{"compound": "Lu5MgAl5SiO18", "space_group": "P21", "method": "DFT (r2SCAN)", "bulk modulus B [GPa]": 222}
{"compound": "PdMoO4", "space_group": "C2/c", "method": "r²SCAN+U", "bulk modulus B [GPa]": 20}
{"compound": "CsC5", "space_group": "C2/m", "method": "r²SCAN+rVV10", "bulk modulus B [GPa]": 126}
{"compound": "Cu2Be3O5", "space_group": "I-4m2", "method": "r²SCAN+U", "bulk modulus B [GPa]": 200}
{"compound": "Ge31MoTe8Se24", "space_group": "Cm", "method": "r²SCAN+rVV10", "bulk modulus B [GPa]": 39}
{"compound": "AcI3", "space_group": "P21/m", "method": "r²SCAN+rVV10", "bulk modulus B [GPa]": 10}
{"compound": "Ba3Sb2O", "space_group": "Pbam", "method": "r²SCAN+rVV10", "bulk modulus B [GPa]": 35}
{"compound": "ZrTaSi", "space_group": "I4/mmm", "method": "DFT (r2SCAN)", "bulk modulus B [GPa]": 162}
{"compound": "chalcopyrite CuGaSe2", "method": "DFT (r2SCAN)", "bulk modulus B [GPa]": 70, "experimental value": "bulk modulus = 71 GPa (chalcopyrite)"}
{"compound": "Zr5Mo2Ge2C6", "space_group": "P63/mmc", "method": "DFT-LDA", "bulk modulus B [GPa]": 222}
{"compound": "LaReB4", "space_group": "Pbam", "method": "r²SCAN+rVV10", "bulk modulus B [GPa]": 213}
{"compound": "Mg2GaF7", "space_group": "P42/mnm", "method": "DFT (r2SCAN)", "bulk modulus B [GPa]": 86}
{"compound": "Ba4Zn2O", "space_group": "P4/nmm", "method": "DFT (r2SCAN)", "bulk modulus B [GPa]": 10}
{"compound": "La2TeO6", "space_group": "P21", "method": "DFT (r2SCAN)", "bulk modulus B [GPa]": 83}
{"compound": "Sr2Sb2O7", "space_group": "Imma", "method": "DFT (r2SCAN)", "bulk modulus B [GPa]": 149}
{"compound": "HgMnTe2", "space_group": "P-4m2", "method": "r²SCAN+rVV10", "bulk modulus B [GPa]": 43}